An O atom (bonded to 2 In and 2 Zn; 3.03 Å from the defect) at an O vacancy holding one H (charge -1; as H on metal; the missing O was bonded to 3 In and 1 Zn; nearest metals Zn at 1.7 Å, In at 1.9 Å, In at 2.7 Å, Zn at 3.1 Å and In at 3.2 Å) in amorphous In-Ga-Zn-O (In:Ga:Zn = 5:1:6) was studied in DFT (r2SCAN) (remark: not checked against measurements; a learned potential made the glass; metals trap two of the electrons, and in HSE06 such forms are almost never as stable as charge +1; without the cell's charged background, about 0.2 eV higher per unit of positive charge; with the core hole its sign may differ), where its initial-state ΔBE(O 1s) vs. the O mean in the defect-free film equals -0.08 eV and its defect-induced initial-state shift in the O 1s binding energy of the same atom equals -0.21 eV.
Within r2SCAN+rVV10, the etch step *RuO2 + *F → RuO2F(g) (the Ru is an adatom, and takes F from the terrace) on Ru(10-10) with 1.1 F/nm² on the terrace (0.92 nm² cell) (remark: not checked against measurements; its electronic state is in doubt; r2SCAN+rVV10's magnetism here may be an artefact) is found to have an Ea of 0.74 eV and a backward barrier from the adsorbed product state of 0.19 eV.
tetragonal HfO2:Ca,Mo (P42/nmc, 3.12% Ca and 3.12% Mo relative to all cations) (stress-free, one quasi-random Hf30CaMoO64 cell) was studied in DFT (r2SCAN) (remark: not checked against measurements), where its shortest lattice parameter of the pseudocubic cell equals 5.077 angstrom, its intermediate axis length of the pseudocubic unit cell equals 5.077 angstrom and its longest pseudocubic lattice parameter equals 5.211 angstrom.
Within DFT (r2SCAN), a complex of substitutional iron on the gallium site and the nitrogen self-interstitial in Ga1 N1 (charge 0, Cs symmetry, local vibrational mode: the 2nd highest of 4, mainly a stretch of Fe-N) is found to have a harmonic frequency ω of 864 cm^-1 and a ν̃_harm (¹⁴N → ¹⁵N at the defect's N) of 843 cm^-1.
a bilayer of MoSiGeN4 (N-Ge-N-Mo-N-Si-N from the bottom) on MoSi2N4 sliding from AbBcBbA BcCaCcB to AbBcBbA CaAbAaC stacking (sites lettered from the bottom, anions in capitals, strained to a common lattice) was studied in r2SCAN+rVV10 (remark: not checked against measurements), where its lattice constant equals 2.915 angstrom, its equi-biaxial in-plane strain ε∥ in MoSi2N4 equals 0.85 %, its biaxial strain of the MoSiGeN4 (N-Ge-N-Mo-N-Si-N from the bottom) layer equals -0.91 %, its lone-MoSiGeN4-layer potential step magnitude on this lattice equals 0.579 V, its Δ(V_vac,top − V_vac,bottom) equals -223.5 mV and its switchable out-of-plane polarization P_2D (half the absolute change in dipole per area) equals 0.989 pC/m.
O-site vacancy in 2:1 In:Al amorphous oxide (cation atomic ratio) (Fermi level at the conduction band minimum, against ½O2) was studied in HSE06 (relaxed in HSE06) (remark: a learned potential made the glass; not checked against measurements; some of its traps are shallow in r2SCAN, and may ionise in a larger cell), where its standard deviation of the formation energy over sites, charge state 0 equals 0.54 eV.
An O atom (neighbours Ga at 1.88 Å (which has 4 O), Ga at 1.95 Å (5 O), In at 2.18 Å (6 O), Zn at 2.22 Å (5 O); 3.56 Å from the defect) at interstitial H (charge -1; as H on metal; nearest metals Ga at 1.6 Å, Zn at 1.8 Å, Ga at 2.9 Å, Ga at 3.2 Å and In at 3.4 Å) in amorphous In-Ga-Zn-O (In:Ga:Zn = 3:2:1) was studied in LAK on r2SCAN geometries (remark: such values missed their lab check; a learned potential made the glass; usually not the lowest form at this charge), where its C_Q(¹⁷O) equals 3.43 MHz and its electric field gradient asymmetry parameter equals 0.66.
K interstitial in a-W50Si20N30 (relaxed from the largest voids, mean over sites) was studied in DFT (r2SCAN) (remark: a learned potential made the glass), where its Bader charge of K at the saddle point of the lowest-barrier hop equals 0.61 e, its Bader atomic volume of K at the saddle point of the lowest-barrier jump equals 13.9 Å^3, its magnetic moment of K at the saddle point of the lowest-barrier hop equals 0 Bohr magnetons and its nearest-neighbor distance of K at the saddle point of the lowest-barrier hop equals 2.40 angstrom.
the W adatom on Si-terminated C11b WSi2(101) (ideal cut, lowest-energy termination) was studied in DFT (r2SCAN) (remark: this method missed its lab check on pure metals' adatoms; uses lower magnetic states in which it wasn't relaxed; this ideal face wouldn't be stable in equilibrium; may not be converged with the cell's size), where its effective diffusion barrier along [010], formation energy plus migration barrier, stoichiometric crystal at 300 °C equals 3.29 eV.
Within DFT (r2SCAN), Al substituting for Ru at the Σ9 (221)[1-10] symmetric tilt grain boundary in CsCl-type RuAl (one antisite atom per 0.80 nm²) (remark: not checked against measurements) is found to have a segregation energy at the most stable site, relative to a substitutional site in bulk RuAl (negative = favorable segregation) of -0.70 eV.
Within harmonic transition-state theory on RPBE//rev-vdW-DF2, the reaction SiH3N(CH3)2* → N(CH3)2* + SiH3* on Ru/Si-terminated CsCl-type RuSi(110) precovered with 2.1 tmm per nm² (0.97 nm² cell, tmm: trimethylenemethane) (remark: an adsorbed state may be short-lived; it may split as it lands; the layer rearranges into a higher form than its reference, and a lower one may exist; only an estimate, as no saddle converged; may be too fast, as any rise to the separated fragments isn't counted) is found to have a log₁₀ of the forward rate constant kf (s⁻¹) at 200 °C of -9.8, a log₁₀ of the forward rate constant kf (s⁻¹) at 300 °C of -5.9 and a log₁₀ of the forward rate constant kf (s⁻¹) at 400 °C of -3.2.
A Ga atom (bonded to 4 O; 2.30 Å from the defect) at interstitial H (charge -1; as a hydroxyl; nearest metals Ga at 2.3 Å, In at 2.8 Å, In at 2.8 Å, In at 2.9 Å and Ga at 2.9 Å) in amorphous In-Ga-Zn-O (In:Ga:Zn = 2:3:1) was studied in DFT (r2SCAN) (remark: such values missed their lab check; a learned potential made the glass; metals trap two of the electrons, and in HSE06 such forms are almost never as stable as charge +1; includes a lasting rearrangement of the glass), where its C_Q(⁷¹Ga) equals -14.7 MHz and its electric field gradient asymmetry parameter equals 0.82.
An In atom (bonded to 5 O; to 6 O without the defect; 3.55 Å from the defect) at an O vacancy (charge +2; the missing O was bonded to 3 In and 1 Zn; nearest metals In at 2.2 Å, In at 2.3 Å, Zn at 2.7 Å, In at 2.7 Å and In at 3.4 Å) in amorphous In-Zn-O with In:Zn = 5:1 was studied in DFT (r2SCAN) (remark: not checked against measurements; a learned potential made the glass; without the cell's charged background, about 0.2 eV higher per unit of positive charge; with the core hole its sign may differ), where its initial-state ΔBE(In 1s) vs. the In mean in the defect-free film equals 0.42 eV and its defect-induced initial-state shift in the In 1s binding energy of the same atom equals -0.04 eV.
the gas-phase silylation Co(tmeda)Cl2 + SiHCl3 → Co(SiCl3)(tmeda)Cl + HCl (tmeda: tetramethylethylenediamine) was studied in r2SCAN-D4//ωB97X-D3(BJ) (remark: not checked against measurements), where its ΔrH(298 K) equals 91.9 kJ mol⁻¹.
Within DFT-PBEsol, layered hexagonal (held flat) AlN with Zr on 6.25% of the cation sites and compensating vacancies on 2.08% of the cation sites (clamped to the wurtzite phase's (0001) plane at 0% biaxial strain, one quasi-random Al44Zr3N48 cell) (remark: not checked against measurements) is found to have a relative energy with respect to the wurtzite film of 290.4 meV per formula unit.
the Pd(001)/w-Al0.67Sc0.33N(0001)/Pd(001) capacitor in short circuit (8 cation planes thick, ordered alloy with zigzag chains of the rarer cation, fcc Pd strained to fit the film, abrupt single-domain model) was studied in PBEsol with a finer k-mesh on r2SCAN+rVV10 geometries (remark: the same calculation in r2SCAN+rVV10 missed its lab check; the electrode is strained by up to 6.7%; an electrode reconstructed; includes any change in the interface's bonding), where its n-type Schottky barrier for P away from the electrode relative to P toward it equals 0.50 eV.
Within r2SCAN molecular dynamics, the recoil ejection of Al from the surface of bare amorphous Al2O3 (kick along the outward normal to the Al atom, which has 4 Al-O bonds to the surface and lies 1.23 Å below the highest atom, 1.11 nm² cell at 0 K, one trajectory after a recoil of 19.55 eV) (remark: a learned potential made the glass) is found to have a backward pull on the Al atom 41.75 fs into the trajectory of 1.96 eV/Å, a backward pull on the Al atom 49.37 fs into the trajectory of 1.59 eV/Å, a backward pull on the Al atom 59.38 fs into the trajectory of 1.23 eV/Å, a backward pull on the Al atom 70.33 fs into the trajectory of 0.89 eV/Å and a backward pull on the Al atom 80.11 fs into the trajectory of 0.56 eV/Å.
Within r2SCAN+rVV10, the etch step (*O)SiF3 + CF4(g) → *OCF3 + SiF4(g) (CF4 breaking the last Si-O back bond; once the site has reacted with 1 HF) on F/SiO2(0001) (α-quartz, F coverage 9.7 nm⁻²) (1.44 nm² cell) (remark: one edge is a state of the slab's back) is found to have an E_HOMO (slab, before reaction, vs. vacuum) of -9.24 eV, a slab LUMO energy vs. vacuum before the reaction step of -2.67 eV and a highest occupied eigenvalue of the reacted slab, referenced to the vacuum level, with no gas-phase products present of -9.16 eV.
A surface Si atom (bonded to 3 C, and to Cl of the adsorbate; 0.2 Å below the adsorbate-free surface's top heavy atom; one of 2 alike) beside reacted SiCl4 (split into Cl3Si (on C and Si) and Cl (on Si)) on adsorbate-free 4H-SiC(11-20) surface (coverage 0.93 per nm²) was studied in r2SCAN ΔSCF on r2SCAN+rVV10 geometries (remark: its lab check passed, but had no case like this; other products may be lower), where its Si 2p3/2 core-level binding energy (CLBE, from the surface's pre-adsorption vacuum level, aligned to one measured peak) equals 105.84 eV, its Si 2p3/2 BE shift from the substrate signal equals 0.31 eV, its initial-state contribution to the substrate-referenced silicon 2p3/2 binding-energy shift equals 0.20 eV and its final-state contribution to the Si 2p3/2 core-level shift relative to the substrate peak equals 0.11 eV.
Within DFT (r2SCAN), an O atom (bonded to 1 In, 1 Ga and 2 Zn; to 1 In, 1 Ga and 1 Zn without the defect; 2.81 Å from the defect) at an O vacancy holding one H (charge -1; as H on metal; the missing O was bonded to 2 In, 1 Ga and 1 Zn; nearest metals In at 1.8 Å, In at 2.2 Å, Ga at 2.4 Å, Zn at 2.8 Å and Zn at 3.4 Å) in amorphous In-Ga-Zn-O (In:Ga:Zn = 2:1:3) (remark: such values missed their lab check; a learned potential made the glass; it may ionize in a larger cell; metals trap two of the electrons, and in HSE06 such forms are almost never as stable as charge +1; includes a lasting rearrangement of the glass) is found to have a C_Q(¹⁷O) of 4.02 MHz and an electric field gradient asymmetry parameter of 0.38.
Within r2SCAN on HSE06 geometries, a complex of substitutional tin on the indium site and a phosphorus monovacancy in In1 P1 (charge +1, spin 1/2, about Cs symmetry, nucleus: Sn with 3 P at 2.61 Å, part of the defect, 3.85 Å from the atom with the most spin) (remark: this charge is never the stable one; the isotropic part lacks core polarization) is found to have an a_iso(¹¹⁹Sn) of -5554 MHz and an anisotropic ¹¹⁹Sn hyperfine coupling constant b (A∥ = a + 2b) of -46.7 MHz.
Within DFT (r2SCAN), a complex of substitutional carbon on the oxygen site and substitutional magnesium on the hafnium site in Hf1 O2 (Pca21) (charge +2, at a 3-fold site of O, C1 symmetry, local vibrational mode: the 3rd highest of 3) (remark: its lab check passed, but had no case like this; may lie within the host's longitudinal optical band) is found to have a harmonic vibrational frequency shift on substituting ¹³C for the defect's ¹²C of -5.0 cm^-1.
The etch step *Ga + *OH + HF(g) + HF(g) → *Ga-F + HF(g) + H2O(g) (HF turning OH into H2O, with a second HF as the proton's relay) on hydroxylated β-Ga2O3(010), with 5.8 terminal OH and 5.8 bridging OH per nm² (1.37 nm² cell) was studied in r2SCAN+rVV10 (remark: the saddle covers only a later part of the step), where its change Δp in the outward component of the cell's electric dipole moment from the starting surface to the activated complex equals -0.20 e Å.
A Zn atom (bonded to 5 O at 2.00 to 2.24 Å) in amorphous In-Zn-O with In:Zn = 1:5 (defect-free, quenched sample 4) was studied in r2SCAN with semicore states (remark: such values missed their lab check; a learned potential made the glass), where its ⁶⁷Zn quadrupolar coupling constant C_Q equals 10.1 MHz.
the reaction Hf(CH3O)(MeCp)* → Hf(MeCp)* + CH3O* on Si-terminated HfSi(210) (axes b < c < a) was studied in rev-vdW-DF2 (remark: this method puts whole depositions too far uphill), where its energy of reaction with all species adsorbed separately equals 1.05 eV.
the aqueous wet-etch step in which two HF together break the Si-N bond of the SiCN model Si(CH3)2(NH2)-NHSiH3 (3 further explicit waters, etchant at 1 mol/L, its parts already together, associative path) was studied in ωB97M-V/SMD//B3LYP-D4 (remark: this method missed its lab check; ωB97M-V's Si-N barriers are far below those from measured etch rates), where its in vacuo electronic energy contribution to the free energy of activation at 25 °C equals 93.1 kJ mol⁻¹, its contribution of implicit solvation to the free energy of activation at 25 °C equals -64.5 kJ mol⁻¹, its ZPE contribution to ΔG‡ at 25 °C equals 1.5 kJ mol⁻¹, its finite-temperature enthalpy correction to the Gibbs free energy barrier (without ZPVE) at 25 °C equals -2.0 kJ mol⁻¹ and its entropy term (-TΔS) of the free energy barrier at 25 °C equals 5.3 kJ mol⁻¹.
A complex of substitutional hafnium on the lanthanum site and substitutional nitrogen on the oxygen site in A-La2O3 (charge +3, at a 4-fold site of O, C1 symmetry, local vibrational mode: the only one found about its light atoms, mainly a stretch of O-N) was studied in DFT (r2SCAN) (remark: its lab check passed, but had no case like this), where its harmonic frequency ω equals 1069 cm^-1, its ν̃_harm (¹⁴N → ¹⁵N at the defect's N) equals 1049 cm^-1 and its harmonic vibrational frequency with ¹⁸O substituted for ¹⁶O at an O site 1.37 Å from the defect N atom equals 1042 cm^-1.
Within G0W0@ωB97X-D3(BJ)//ωB97X-D3(BJ), gaseous YI2 (name: yttrium diiodide) (remark: not checked against measurements) is found to have a vertical ionization energy from occupied level 7 (counted from the HOMO, degenerate levels as one) of 33.5 eV and a vertical ionization energy from occupied level 8 (counted from the HOMO, degenerate levels as one) of 33.9 eV.
A gain peak (mostly the antisymmetric N-H stretch of weakly hydrogen-bonded NH2 bonded to Hf and Si; the higher in wavenumber of 2 such) in the infrared difference spectrum (after less before, reacting groups only, field normal to the surface, 20 cm-1 line width) of the step N-HfCl2(NH2)* + NH3 → N-HfCl(NH2)2* + HCl (earlier: HfCl4 binds at N-H and loses Cl as HCl, then NH3 replaces the grafted group's Cl with NH2, releasing HCl) on β-Si3N4(0001) with 6.0 NH2 and 6.0 NH per nm² (1.5 nm² cell) was studied in r2SCAN+rVV10 (remark: such values missed their lab check in r2SCAN+rVV10; the product may have lower forms), where its harmonic frequency ω equals 3599 cm^-1.
Within DFT (LDA), perovskite CaTiO3 with 4 Sr for Ca and 4 Zr for Ti in 8 formula units (one quasi-random cell, stress-free) (remark: not checked against measurements; the perovskite cell's tilts and polarity may come from its cation order) is found to have a formation energy relative to 0.5 perovskite CaTiO3 + 0.5 perovskite SrZrO3 of 130.7 meV per formula unit.
the gas-phase metathesis reaction Ti(N(CH3)2)4 + SiH2Cl2 ⟶ TiH(N(CH3)2)3 + SiHCl2N(CH3)2 was studied in transition-state theory with Eckart tunneling on PW6B95-D3(BJ)//ωB97X-D3(BJ) (remark: not checked against measurements), where its log₁₀ of the rate coefficient in cm³ molecule⁻¹ s⁻¹ at 100 °C in the high-pressure limit equals -20.6, its log₁₀ of the rate coefficient in cm³ molecule⁻¹ s⁻¹ at 200 °C in the high-pressure limit equals -19.7, its log₁₀ of the rate coefficient in cm³ molecule⁻¹ s⁻¹ at 300 °C in the high-pressure limit equals -19.1 and its log₁₀ of the rate coefficient in cm³ molecule⁻¹ s⁻¹ at 400 °C in the high-pressure limit equals -18.7.
A surface Al atom (bonded to 3 N, and to 2 F of the adsorbate; 1.6 Å below the adsorbate-free surface's top heavy atom) beside reacted WF6 (turned into F6OW (with O from the slab, on Al)) on AlN(10-10) with coadsorbed OH and H, one on each first-layer Al and N atom, respectively (coverage 1.08 per nm²) was studied in HSE06 ΔSCF on r2SCAN+rVV10 geometries (remark: its lab check passed, but had no case like this; the surface is metastable, as it has a lower form; its calibration, in a metal, may not carry over; other products may be lower), where its Al 2p3/2 core-level binding energy (CLBE, from the surface's pre-adsorption vacuum level, aligned to one measured peak) equals 79.31 eV.